Computed values

wurtzite GaN [#186] by revPBE => lowest zone-center optical phonon frequency (negative if imaginary) 126.9 cm-1
rhombohedral ordered Ga0.5Al0.5Sb [#160], +2% biaxial strain in the (0001) plane, other dimensions held by PET-MAD-S 1.6 (machine-learned potential) => lowest zone-center optical phonon frequency (negative if imaginary) 47.52 cm-1
tetragonal YCaPS [#123] by GGA-PBEsol => lowest zone-center optical phonon frequency (negative if imaginary) 119.1 cm-1
hexagonal GaInSe3 [#194] by PET-OMAD-S (machine-learned potential) => lowest zone-center optical phonon frequency (negative if imaginary) -125.3 cm-1
hexagonal RhRu3 [#187] by GGA-PBE => lowest zone-center optical phonon frequency (negative if imaginary) 122.8 cm-1
hexagonal ordered Ta0.5Nb0.5N [#174] by SevenNet-0 (machine-learned potential) => lowest zone-center optical phonon frequency (negative if imaginary) 95.42 cm-1
tetragonal ZnNaAs [#129] by PET-OMAD-S (machine-learned potential) => lowest zone-center optical phonon frequency (negative if imaginary) 74.39 cm-1
spinel Cr2CdS4 [#227] by GGA-PBEsol => lowest zone-center optical phonon frequency (negative if imaginary) 95.35 cm-1